Computed values

α-cristobalite SiO₂(101) with 4.9 Q3 silanols (single Si-OH) per nm², reaction O-Co(C5H5)* + NH3 → O-Co(NH2)* + CpH (co-reactant's ligand exchange; following O-H* + CoCp2 → O-Co(C5H5)* + CpH; the grafted Co is bonded to one O and one OH of the surface), 1.63 nm² cell
functional: RPBE//r2SCAN+rVV10
remark: r2SCAN+rVV10 missed its lab check on barriers; a spin crossing wasn't calculated; its electronic state is in doubt; the reference surface isn't in its lowest form
apparent activation energy (TS relative to the separated reactants): 0.86 eV